Computed values

When GaAlSb2 (Cm) is calculated with MACE-MPA-0 (machine-learned potential), the atomic volume is 24 Å³ per atom.